Simulation summary

According to r2SCAN meta-GGA, orthorhombic LuAlO₃ has an average volume per atom of 9.9 Å³/atom. According to the bands' velocities (r2SCAN, with PBEsol's spin-orbit correction), In4 Pt1 Y1 (space group Cmcm) has a plasma energy ħω_p calculated with r2SCAN, including any SOC shift of 3.91 eV. At the TASK level, Ag4HfTe4 (space group I-42m) shows a calculated TASK band gap indirectness (E_dir − Eg) of 0.32 eV. At the Meep, on r2SCAN with the gap of HSE06 level, Ba1 Cr1 F7 (space group P2₁/c) shows a WGP ER (λ = 193 nm) of 5.2 dB and a WGP transmittance at 193 nm of 53 %. At the r2SCAN meta-GGA level, Mg2 Sn1 Zr1 (space group P4/mmm) shows an average volume per atom of 21.2 Å³/atom. According to DFT (PBEsol), Sc2SbO (space group Pmmn) (remark: relaxed again into space group P4/nmm) has an Allen–Dynes logarithmic average frequency of 18.4 meV, a λL (clean limit) of 68 nm, a ξ0 (clean limit) of 3329 nm and a λep⟨(ħω)²⟩ of 266 meV². At the r2SCAN meta-GGA level, a (100)-oriented surface of Mo2 Ru1 Se4 (space group P1̄) shows a γ_surf of 0.31 J m-2. At the a fit to the RPA's screening (on r2SCAN's bands) level, monoclinic Cu₂GeS₃ (space group Cc) shows a range-separation parameter of 1.28 Å⁻¹.